Calculated properties

Q: What does r²SCAN give for the NbAsO4 (010) surface (space group Pnna)?
A: The surface energy is 0.00 J/m^2.

Q: What does r²SCAN give for AlCoFe3 (space group Cm)?
A: The mass per unit volume is 7.09 g/cm^3, the signed distance to the hull of all other phases (positive above) is 53 meV per atom, the cohesive energy per atom is 4.65 eV per atom and the N(EF) is 0.52 per eV per atom.